Calculated properties

| crystal | space group | theory | calculated band gap [eV] | experiment |
|---|---|---|---|---|
| KMn2Cl6 | C2/m | HSE06 | 0.60 | - |
| CdS | I4/m | HSE06 | 2.32 | CdS (wurtzite, P63mc): band gap = 2.42 eV (at Γ) |